K2LiReO4 [I-4] by DFT (r2SCAN) => minimum rhenium–oxygen bond distance d_min 1.82 Å, minimum lithium–oxygen bond distance d_min 2.01 Å, minimum potassium–oxygen bond distance d_min 2.68 Å
AuGaCr4S8 [F-43m] by DFT (r2SCAN) => average chromium spin moment with its induced spin polarisation included 3 μ_B
SrCaCuAu [Amm2] by DFT (r2SCAN) => volume per atom 27 Å^3/atom
MgAg8Ga4 [C2/m] by DFT (r2SCAN) => electron occupation of the 4d subshell per silver atom 9.8, centroid of the occupied Ag 4d PDOS (EF = 0) -5.32 eV, electron occupation of the 4s subshell per gallium atom 1.4, centroid of the occupied Ga 4s PDOS (EF = 0) -6.36 eV, electron occupation of the 4p subshell per gallium atom 2.6, centroid of the occupied Ga 4p PDOS (EF = 0) -3.47 eV
Mg5AgIn2Ga2 [P4/mbm] by DFT (r2SCAN) => unscreened free-carrier plasma energy ħω_p 5.21 eV, smallest eigenvalue of the unscreened plasma frequency tensor 4.52 eV, lowest plasmon frequency 11.65 eV, plasmonic figure of merit −ε′/ε″ at 633 nm 1.4, solar absorptance of an opaque sample 18 %, daylight transmittance of a 10 nm film 20 %
La5Pb3C [P6_3/mcm] by DFT (r2SCAN) => maximum ρλ over the transport axes 93.6 ×10⁻¹⁶ Ω m², spin polarization P of the electric current -42 %
La3RhPd2InSn2 [Amm2] by DFT (r2SCAN) (remark: metallic, and in good metals electrons carry most of the heat) => Pugh ratio (K/G) 2.66, longitudinal speed of sound 3.96 km s⁻¹, shear sound velocity 1.98 km s⁻¹, average elastic wave velocity vm 2.23 km s⁻¹, T_Debye 230 K, lower limit of lattice thermal conductivity 0.53 W/(m·K)
BaScO3 [Pm-3m] by DFT (r2SCAN) => log-log slope of magnetic moment versus volume 0.28, bulk modulus of elasticity 126 GPa